* Ba2GdNpO6 in Fm-3m: DFT-r2SCAN magnetic moment per atom 0.00 μ_B/atom
* ZrCr6Ge6 in #38: DFT-r2SCAN magnetic moment per atom 0.00 μ_B/atom
* TiVAl2 in P4/mmm: DFT-r2SCAN magnetic moment per atom 0.00 μ_B/atom
* Sr4VMoO8 in #12: r2SCAN+U magnetic moment per atom 0.00 μ_B/atom